Computed values

Compound	Space group	Functional	Result
BaPt4Al4	I4/m	r²SCAN	states at Fermi level with spin-orbit coupling 0.32 per eV per atom
Ba2PbPuS5	Cmc21	r2SCAN+rVV10	states at Fermi level with spin-orbit coupling 0.27 per eV per atom
La4Pt6O19	I23	r²SCAN	states at Fermi level with spin-orbit coupling 0.38 per eV per atom; cohesive energy with spin-orbit coupling 5.26 eV/atom
TaNbCu2Al2	Amm2	r²SCAN	states at Fermi level with spin-orbit coupling 0.45 per eV per atom; cohesive energy with spin-orbit coupling 5.12 eV/atom
Ti4WPd3	P4/mmm	r²SCAN	states at Fermi level with spin-orbit coupling 0.86 per eV per atom
Eu3HgO	Pm-3m	r2SCAN+rVV10	states at Fermi level with spin-orbit coupling 1.26 per eV per atom
MgHf2In	P4/mmm	r²SCAN	states at Fermi level with spin-orbit coupling 0.84 per eV per atom
Y2Rh3IrSi4	P-4m2	r²SCAN	states at Fermi level with spin-orbit coupling 0.53 per eV per atom; cohesive energy with spin-orbit coupling 6.01 eV/atom
FePt2Zn	Pmmm	r²SCAN	states at Fermi level with spin-orbit coupling 0.40 per eV per atom; cohesive energy with spin-orbit coupling 4.54 eV/atom
BaSbTeO6	P312	r²SCAN	states at Fermi level with spin-orbit coupling 0.32 per eV per atom
Hf4MnRh3	P4/mmm	r²SCAN	states at Fermi level with spin-orbit coupling 0.56 per eV per atom; cohesive energy with spin-orbit coupling 6.10 eV/atom
Ba2PtInO6	Fm-3m	r²SCAN	states at Fermi level with spin-orbit coupling 0.55 per eV per atom
ScNb3Sn2C2	P3m1	r²SCAN	states at Fermi level with spin-orbit coupling 0.40 per eV per atom
TiRhPt4	C2/m	r²SCAN	states at Fermi level with spin-orbit coupling 0.79 per eV per atom; cohesive energy with spin-orbit coupling 5.67 eV/atom
Y6Mg23Sn	Fm-3m	r²SCAN	states at Fermi level with spin-orbit coupling 0.55 per eV per atom
La2CoIr3As4	P-4m2	r²SCAN	states at Fermi level with spin-orbit coupling 0.44 per eV per atom
Ni3Te4	C2/m	r²SCAN	states at Fermi level with spin-orbit coupling 0.54 per eV per atom
Sc3TaMn8	P1	r²SCAN	states at Fermi level with spin-orbit coupling 0.75 per eV per atom; cohesive energy with spin-orbit coupling 3.86 eV/atom
Pt2Cu5Au2	C2/m	r²SCAN	states at Fermi level with spin-orbit coupling 0.29 per eV per atom
Fe4Pd15Sb	P4/mmm	r²SCAN	states at Fermi level with spin-orbit coupling 0.45 per eV per atom
HgSn4Se8	R-3m	r2SCAN+rVV10	states at Fermi level with spin-orbit coupling 0.24 per eV per atom
LaAu3Al7	R-3c	r²SCAN	states at Fermi level with spin-orbit coupling 0.18 per eV per atom
GdPtP	P-6m2	r²SCAN	states at Fermi level with spin-orbit coupling 0.29 per eV per atom
Y5Zn2Te	I4/mcm	r²SCAN	states at Fermi level with spin-orbit coupling 0.64 per eV per atom
ZrIr3Si2	C2/m	r²SCAN	states at Fermi level with spin-orbit coupling 0.46 per eV per atom; cohesive energy with spin-orbit coupling 6.57 eV/atom
Sr2MnPt3Ge4	P-4m2	r²SCAN	states at Fermi level with spin-orbit coupling 0.41 per eV per atom
LaAu2Ga3	C2/m	r²SCAN	states at Fermi level with spin-orbit coupling 0.44 per eV per atom
ScRuIrSi	F-43m	r²SCAN	states at Fermi level with spin-orbit coupling 0.03 per eV per atom; cohesive energy with spin-orbit coupling 6.16 eV/atom
Y2AuZn2	C2/m	r²SCAN	states at Fermi level with spin-orbit coupling 0.77 per eV per atom
AgSbBrCl6	C2	r2SCAN+rVV10	states at Fermi level with spin-orbit coupling 0.20 per eV per atom
ErZnTl	P63/mmc	r²SCAN	states at Fermi level with spin-orbit coupling 0.47 per eV per atom
Ti2TaRh3	P4/mmm	r²SCAN	states at Fermi level with spin-orbit coupling 1.01 per eV per atom; cohesive energy with spin-orbit coupling 6.12 eV/atom